{"formula": "coesite (silica)", "case": "neutral lithium interstitial (Li_i), 24-atom supercell", "xc": "DFT (PBE)", "greatest distance moved by any host atom [Å]": 0.155}
{"formula": "Li2TaNbO6", "sg": "R-3", "xc": "MACE-MPA-0 (machine-learned potential)", "lowest optical-branch frequency at the BZ center (negative for an imaginary mode) [1/cm]": -115.8}